Simulation summary

crystal & symmetry & method & remark & result & measured \\
\hline
MnBr$_2$ & #164 & revTPSS & it relaxed far from the starting structure & formation energy per atom -0.86 eV atom⁻¹ & formation enthalpy = -92 kcal/mol, or -1.33 eV/atom (298 K, from Mn(s) and liquid Br2, evaluated from literature data) \\
Fe$_4$O$_5$ & #63 & BEEF-vdW & - & formation energy per atom -1.16 eV atom⁻¹ & - \\
1T-ZrS2 & P-3m1 & BLYP & it relaxed far from the starting structure & static dielectric constant ε$_0$ 24.8 & static permittivity = 34.5 (CdI2 type, in the basal plane, 298 K, infrared reflectance) \\
rock-salt AgCl & Fm-3m & PET-OMAD, Reuss's bound at 300 K, on a structure that the potential relaxed and DFT didn't & - & incompressibility 51 GPa & bulk modulus = 44.03 GPa \\